Simulation summary

formula & space group & case & theory & remark & result \\
\hline
OH⁻-mediated Zn–Te bond scission in the ZnTe model cluster Zn(OH)(H$_{2}$O)$_{2}$-TeH in water & - & 3 more waters included explicitly, 1 mol dm⁻³ etchant, proceeds by hydrolysis & PBE0-D3(BJ)/SMD//B3LYP-D4 & this method missed its lab check; includes the metal's uptake of water; the metal may hold too few waters & Gibbs energy of the reactant complex relative to the separated reactants (25 °C) -31.3 kJ/mol; Gibbs energy of the transition state relative to the separated reactants (Zn-O forms and Zn-Te breaks, 25 °C) 13.1 kJ/mol; Gibbs energy of the product complex relative to the separated reactants (25 °C) 1.2 kJ/mol \\
HfO$_{2}$ (hafnium oxide) & #29 & oxygen-site fluorine complexed with oxygen-site fluorine (FO–FO), charge -1, spin 1/2, on the O site with 3 Hf at a mean 2.10 Å and the O site with 4 Hf at a mean 2.18 Å, about C1 symmetry, nucleus: F with 3 Hf at 2.12 to 2.30 Å, 1 F at 2.24 Å and 2 O at 2.32 to 2.43 Å, part of the defect, 3.28 Å from the atom with the most spin & DD-PBE0 on HSE06 geometries & this charge is never the stable one; the electron may be partly the host's own & isotropic ¹⁹F hyperfine coupling a 71.7 MHz; axial ¹⁹F hyperfine coupling b (A∥ = a + 2b) 11.3 MHz; net spin on the atom (in its Voronoi cell) 0.019 electrons \\
zinc-blende GaAs & F-43m & interstitial B, charge +1 & HSE06 (partly with r2SCAN force constants) + T-matrix & not checked against measurements; the defect's scattering is probably a little low; a charged defect's resonance can depend on the cell's size; from a small supercell, whose images affect the defect strongly & lowest resonant phonon-scattering frequency (sharp or broad, from the scattering phase shifts) 1.8 THz \\
Al(C$_{2}$H$_{5}$)F$_{2}$* on Al-terminated D0₂₃ (tI16) ZrAl$_{3}$(110) & - & - & rev-vdW-DF2 & this method missed its lab check on binding energies & harmonic free energy of adsorption at 10 Pa (200 °C) -0.70 eV; harmonic free energy of adsorption at 10 Pa (300 °C) -0.42 eV; harmonic free energy of adsorption at 10 Pa (400 °C) -0.14 eV \\
ferroelectric o-phase (Pca21) Hf$_{0.5}$Zr$_{0.5}$O$_{2}$ (001) layer between two grounded Ti-terminated TiN (111) contacts & - & 8 cation planes thick, ordered alloy, rock-salt TiN strained to fit the film, single domain, polarization counted from cubic fluorite, with Ge in place of all the outermost cations at its top interface, polarized away from the top interface & spin-polarized r2SCAN+rVV10 on geometries relaxed without spin & the same calculation in HSE06 missed its lab check; an interface reacted; the film became distorted at an interface & electron barrier (interface that the polarization points away from) 2.36 eV; electron barrier (interface that the polarization points toward) 0.48 eV; hole barrier (interface that the polarization points away from) 2.28 eV; hole barrier (interface that the polarization points toward) 4.16 eV \\
rhombohedral Bi$_{2}$Se$_{3}$ & - & bismuth-site copper (CuBi), atoms exchanged with reservoirs of the pure elements & HSE06 hybrid DFT & not checked against measurements & formation energy with Fermi level in mid gap 1.03 eV; most stable charge with Fermi level in mid gap -2 e; formation energy with Fermi level at valence band top (charge -2) 1.87 eV \\
diffusion of the Si self-interstitial along the Σ5 (310)[001] symmetric tilt grain boundary in fluorite CoSi2 & - & - & DFT (PBEsol) & not checked against measurements; the defect's lowest form includes an antisite, and might come apart; may depend on the cell's width & migration barrier (along [1-30]) 2.26 eV \\
Si on Ga's site with added H near the interface of amorphous SiO2 on β-Ga2O3(-201) & - & 2.5 Å from interface 1 on the β-Ga$_{2}$O$_{3}$ side & HSE06 hybrid DFT & one site in one model; shallow levels aren't counted; its depth differs with its charge & stable charge across the gap of β-Ga2O3 2 e \\
CO on Mo$_{3}$Si(110) with Si termination and an O precoverage of 17.0 per nm² & - & A = 1.35 nm² & RPBE//rev-vdW-DF2 & the same calculation in rev-vdW-DF2 missed its lab check on clean surfaces; the surface itself rearranges; the layer rearranges into a lower form than its reference; the search may have missed a lower arrangement of the layer; may include a further rebuilding of the surface & adsorption energy (negative if bound) -0.36 eV; change in adsorption energy from the clean surface (positive if weaker) 0.93 eV \\
rhombohedral LaAlO3 & R-3c & V migration by the interstitial mechanism, path: the lowest for long-range travel along one line, charge +2 & r2SCAN meta-GGA & rough, as the host's stress is far from linear; a rival form or path lies close; the supercell may bias an open shell's anisotropy; not checked against measurements & slope of the migration barrier with tensile biaxial strain in the (001) plane -170 meV/%; slope of the migration barrier with tensile strain under uniaxial stress along [100] (minimum over orientations) -281 meV/%; slope of the migration barrier with tensile strain under uniaxial stress along [100] (maximum over orientations) 132 meV/% \\
(0001) surface of β-Si$_{3}$N$_{4}$ bearing 6.0 NH$_{2}$ and 6.0 NH per square nanometer & - & band of the twist of NH2 bonded to two Si (mixed with the Mo-N stretch of N bonded to Mo and Si; one mode per cell) at the reacting site after the step N-MoF5* + NH3 → N-MoF4(NH2)* + HF (earlier: MoF6 binds at N-H and loses F as HF; one surface proton had also moved), simulation cell of 1.5 nm² & rev-vdW-DF2 & not checked against measurements; the product may have lower forms & infrared intensity (per cell, field normal to the surface) 11 km/mol \\
SiO$_{2}$ on (001)-oriented Si$_{0.75}$Ge$_{0.25}$ strained to match the silicon lattice & - & Ge atom (bonded to 3 Si at 2.39 to 2.47 Å; 2.1 Å from the defect's centre; 7.4 Å into the Si0.75Ge0.25 from the interface) at a Ge vacancy (charge -1; spin moment 1 μB; 6.3 Å into the Si0.75Ge0.25 from the interface) in a stack & HSE06 ΔSCF & atoms' shifts narrowly missed their lab check; one small model of the interface; the alloy is an ordered stand-in; the mean of any spin-split line & core-level Ge 2p binding-energy shift (relative to the same atom without the defect) -0.84 eV \\
reaction Co(CF$_{3}$)(CO)$_{3}$(g) + e⁻ → Co(CO)$_{3}$⁻(g) + CF$_{3}$(g) & - & - & r2SCAN-D4//ωB97X-D3(BJ) & not checked against measurements; the double hybrid and the other functionals disagree; a ground state's spin is unsure & thermochemical threshold energy at 0 K -0.13 eV \\
one S atom on free-standing monolayer 1H-MoS2 with O in place of one S of the upper face & - & incident from below, resting where it lands & r2SCAN+rVV10 & - & calculated gap between the filled and empty levels at Γ (in a periodic sheet of 81 atoms) 1.68 eV \\
Ca/Sn co-doped zinc-blende AlN (4.17% Ca and 4.17% Sn, as fractions of cation sites) & - & σ = 0, single SQS configuration, Al$_{44}$Ca$_{2}$Sn$_{2}$N$_{48}$ & HSE06 on r2SCAN+rVV10 geometries & not checked against measurements & highest filled level relative to the wurtzite phase's (aligned at the anions) 0.60 eV; lowest empty level relative to the wurtzite phase's (aligned at the anions) -0.55 eV \\
amorphous In-Ga-Zn-O (In:Ga:Zn = 1:1:4) & - & O atom (of a hydroxyl; neighbours Ga at 1.87 Å (which has 4 O), Zn at 2.10 Å (4 O), Zn at 2.25 Å (4 O); H at 0.986 Å; 0.99 Å from the defect) at interstitial H (charge -1; as a hydroxyl; nearest metals Ga at 2.4 Å, Ga at 2.6 Å, Ga at 2.6 Å, Zn at 2.7 Å and Zn at 2.8 Å) & LAK ΔSCF on r2SCAN geometries & a learned potential made the glass; it may ionize in a larger cell; metals trap two of the electrons, and in HSE06 such forms are almost never as stable as charge +1; includes a lasting rearrangement of the glass; without the cell's charged background, about 0.2 eV higher per unit of positive charge & core-level O 1s binding-energy shift (relative to its element's mean in the defect-free film) 2.14 eV \\